First-principles data

Formula; Symmetry; Method; Remark; Enthalpy of formation [eV per atom]
GaAl2B3As6; P3m1; r2SCAN; -; -0.09
SrHfRu2Si2; P4mm; PBE; -; -0.53
RbV2O5; Pmmn; WC; doubtful: it includes the strain energy of another functional's geometry; -2.49
LaCu2Si2; I4/mmm; WC; doubtful: it includes the strain energy of another functional's geometry; -0.60
InSbSTe2; R3m; PET-OMat-S+D3(BJ) (machine-learned potential); -; -0.23
Cr2AlB2 MAB phase; -; AM05; doubtful: it includes the strain energy of another functional's geometry; -0.51
AlB7N8; Cm; PET-OMAD-S+D3(BJ) (machine-learned potential); -; -1.19
CuGaO2; Cmc21; rev-vdW-DF2; -; -1.20
ordered Hg0.5Zn0.5Se; P3m1; MACE-MPA-0 (machine-learned potential); -; -0.44
Ni3Cu3Sn2; R-3m; PW91; -; 0.00
Ga6P2AsSb3; P3m1; PBEsol; -; -0.18
Y2OTe2; P-6m2; SevenNet-0+D3(BJ) (machine-learned potential); -; -1.97
Pt2InBi; Pmn21; PBEsol; -; -0.31
TlGaSeTe; R3m; LDA; -; -0.25
HfTi2Si3; Cmmm; LAK; doubtful: it includes the strain energy of another functional's geometry; -0.35
TiWRu3Ni3; Pmm2; rSCAN; doubtful: it includes the strain energy of another functional's geometry; -0.18
ordered Sn0.2Ge0.1Si0.7; Imm2; r2SCAN; -; 0.11
MnCuTe2; P-3m1; PBE; -; -0.06
Sn2BiNbO6; P4/mmm; MACE-MPA-0 (machine-learned potential); -; -1.48
Ga6AlP4As3; R3m; WC; -; -0.39
Na3LiNiO3; Cc; PBE+U; -; -1.48
PtNiSi2; P4mm; PBEsol; -; -0.57
In3ScO6; R3; PBE; -; -2.03
Al2NbC3; Immm; PBE; -; 0.14